Computed values

Within r²SCAN, TiAg3Au12 in P4/mmm is found to have a shortest Au–Au distance of 2.87 angstrom, a NN Ti–Au separation of 2.87 angstrom and a NN Ag–Au separation of 2.91 angstrom.
YSc2Pt9 in P4/mmm was studied in r²SCAN (remark: metallic, and in good metals electrons carry most of the heat), where its Pugh ratio (K/G) equals 2.35, its speed of longitudinal sound waves equals 4.42 km s⁻¹, its transverse speed of sound equals 2.30 km s⁻¹, its Debye velocity equals 2.57 km s⁻¹, its T_Debye equals 303 K and its minimum phonon thermal conductivity equals 0.78 W/m·K.
C7H3N3O4 in Pbcn was studied in r2SCAN+rVV10, where its C 2p orbital occupancy per atom equals 2.6, its DOS-weighted average of E − E_VBM over occupied C 2p states equals -4.63 eV, its H 1s orbital occupancy per atom equals 0.7, its DOS-weighted average of E − E_VBM over occupied H 1s states equals -5.32 eV, its O 2p orbital occupancy per atom equals 4.3 and its DOS-weighted average of E − E_VBM over occupied O 2p states equals -3.24 eV.
C16H28N2O10PtS4 in P-1 was studied in r2SCAN+rVV10, where its average electron effective mass equals 1.60 mₑ.
Cs3Re2OF10 in I4/mmm was studied in r²SCAN, where its convex hull distance ΔE_hull equals 3 meV per atom, its cohesion energy equals 4.49 eV atom⁻¹, its calculated density equals 4.89 g/cm³ and its formation energy per atom including spin-orbit coupling equals -2.689 eV atom⁻¹.
Within r²SCAN, Ba2AgAu3In4 in P-4m2 is found to have a density of states at the Fermi level of 0.59 per eV per atom.
Within r²SCAN, Hf2ZrNi3PdAs4 in Pm is found to have a calculated E_gap with SO coupling of 0.00 eV.
Within r²SCAN, NiRhPt2 in P4/mmm is found to have a total magnetic moment per atom of 0.47 Bohr magnetons per atom.
Within r²SCAN, Ta11W in Cmmm is found to have an ε2 at 3 eV excluding the intraband (Drude) term of 16 and an ε2 at 5 eV excluding the intraband (Drude) term of 15.
Sr2ZnRhO6 in R-3 was studied in r²SCAN, where its unsigned quadrupole coupling constant (QCC) of Zn equals 1.46 MHz, its Zn NQR frequency ν_NQR (highest line) equals 0.431 MHz, its electric field gradient (EFG) Vzz at rhodium nuclei equals 0.53 ×10²¹ V/m², its asymmetry parameter of the electric field gradient at Rh equals 0.25, its electric field gradient (EFG) Vzz at oxygen nuclei equals 9.63 ×10²¹ V/m² and its asymmetry parameter of the electric field gradient at O equals 0.06.
Rb3TlTe4 in Immm was studied in r2SCAN+rVV10, where its electron DOS mass mde equals 1.4 mₑ, its conduction-band effective DOS at 300 K equals 4.3e+19 cm^-3, its ΔE to next CB equals 1.30 eV, its hole mass equals 1.7 mₑ, its m*_DOS,h equals 3.1 mₑ and its effective valence band density of states (300 K) equals 1.4e+20 cm^-3.
Within r²SCAN, Na5PaO5 in C2/m is found to have a calculated E_gap of 2.94 eV.
Within r²SCAN, Nb2PdPt6 in C2/m is found to have an electric field gradient (EFG) Vzz at niobium nuclei of -1.93 ×10²¹ V/m², an asymmetry parameter of the electric field gradient at Nb of 0.83, an unsigned quadrupole coupling constant (QCC) of Nb of 14.9 MHz, a Nb NQR frequency ν_NQR (highest line) of 2.34 MHz, an electric field gradient (EFG) Vzz at palladium nuclei of -7.54 ×10²¹ V/m² and an asymmetry parameter of the electric field gradient at Pd of 0.36.
Within r2SCAN shifted to the HSE06 gap + spin-orbit coupling, PbAlCl5 in C2/c is found to have a direct absorption onset at α = 1 μm⁻¹ of 3.24 eV, a calculated absorption onset relative to the band gap of 0.01 eV, a direct absorption onset at α = 10 μm⁻¹ of 3.30 eV, an α_direct at λ = 589 nm of 0.00 per μm and a maximum theoretical PV efficiency for a 0.5-micrometer-thick absorber (direct absorption only) of 2.6 %.
Within r²SCAN, TaNi2Ir in Amm2 is found to have an ε′(633 nm) of 12 and an imaginary part of the relative permittivity at 633 nm of 31.
Within r2SCAN+rVV10, Ag2VSe4 in P-42m is found to have an elastic stiffness C11 of 58.9 GPa, an elastic stiffness C12 of 9.4 GPa, an elastic stiffness C13 of 11.5 GPa, an elastic stiffness C33 of 29.0 GPa, an elastic stiffness C44 of 3.1 GPa and an elastic stiffness C66 of 2.1 GPa.
Within r²SCAN, CaSnF4 in P4/mmm is found to have a volume of 14.9 Å³ per atom.
Rb2CeI4Cl2 in C2/m was studied in HSE, where its calculated E_gap equals 1.84 eV.
Within r2SCAN+rVV10, K3Pa2PuSe6 in C2/m is found to have a NN Pa–Se separation of 2.91 angstrom, a NN Pu–Se separation of 2.97 angstrom and a NN K–Se separation of 3.23 angstrom.
Within r2SCAN+rVV10, C10H8N2O4S in P-1 is found to have a Pugh ratio (K/G) of 2.48, a speed of longitudinal sound waves of 4.04 km s⁻¹, a transverse speed of sound of 2.07 km s⁻¹, a Debye velocity of 2.31 km s⁻¹, a T_Debye of 322 K and a minimum phonon thermal conductivity of 0.99 W/m·K.
K2MgCl3F in Immm was studied in r²SCAN, where its energy separation between the two highest valence bands equals 0.03 eV.
Within r²SCAN, Fe5Pt in Cmmm is found to have a Fe 3d orbital occupancy per atom of 6.7, an occupied Fe 3d band center relative to the Fermi level of -2.75 eV, a Pt 5d orbital occupancy per atom of 9.0 and an occupied Pt 5d band center relative to the Fermi level of -4.60 eV.
ZrPdAl2 in Cmcm was studied in r²SCAN, where its electric field gradient (EFG) Vzz at zirconium nuclei equals -3.58 ×10²¹ V/m², its asymmetry parameter of the electric field gradient at Zr equals 0.46, its unsigned quadrupole coupling constant (QCC) of Zr equals 15.2 MHz, its Zr NQR frequency ν_NQR (highest line) equals 4.40 MHz, its electric field gradient (EFG) Vzz at palladium nuclei equals 6.51 ×10²¹ V/m² and its asymmetry parameter of the electric field gradient at Pd equals 0.33.
Within r2SCAN shifted to the HSE06 gap, Eu3BiO7 in P-1 is found to have a refractive index at 589 nm at 9° to the c axis of 2.26, a refractive index n for 589 nm light polarised nearly perpendicular to (010) of 2.36 and a refractive index at 589 nm in a direction 11° from the a axis of 2.38.
Y6Ag5Bi in Immm was studied in r²SCAN, where its resistivity–mean free path product along the worst axis equals 25.8 ×10⁻¹⁶ Ω m².
Within r²SCAN, Y3Pt4Si4 in Immm is found to have a λ_dip (reflectance) of 440 nm and a reflectivity at the dip of 28 %.
SrAs2O6 in C2/c was studied in r2SCAN shifted to the HSE06 gap, where its refractive index at 589 nm at 65° to the c axis equals 1.76, its nb(589 nm) equals 1.82 and its refractive index at 589 nm in a direction 23° from the a axis equals 1.83.
Within r²SCAN, La2RhPd3In2 in P3m1 is found to have a NN Rh–In separation of 2.74 angstrom, a NN Pd–In separation of 2.76 angstrom, a NN La–Rh separation of 2.98 angstrom and a NN La–Pd separation of 3.05 angstrom.
Ca2NiTe4O10Cl2 in P-1 was studied in r2SCAN+U shifted to the HSE06 gap, where its direct absorption onset at α = 1 μm⁻¹ equals 4.58 eV, its calculated absorption onset relative to the band gap equals 0.17 eV, its direct absorption onset at α = 10 μm⁻¹ equals 5.10 eV, its α_direct at λ = 589 nm equals 0.00 per μm and its maximum theoretical PV efficiency for a 0.5-micrometer-thick absorber (direct absorption only) equals 0.0 %.
PrNiO3 in R-3c was studied in r2SCAN+U, where its CIE 1976 lightness equals 47, its CIELAB red-green coordinate a* equals 8, its CIE 1976 b* coordinate equals 7 and its C* (CIELAB color) equals 11.
ZrTi5Ir6 in Immm was studied in r²SCAN, where its total magnetic moment per atom equals 0.00 Bohr magnetons per atom.
Bi3Te in Pmmn was studied in r2SCAN+rVV10, where its Bi 6s orbital occupancy per atom equals 1.9, its occupied Bi 6s band center relative to the Fermi level equals -11.02 eV, its Bi 6p orbital occupancy per atom equals 3.0, its occupied Bi 6p band center relative to the Fermi level equals -2.91 eV, its Te 5s orbital occupancy per atom equals 1.9 and its occupied Te 5s band center relative to the Fermi level equals -11.63 eV.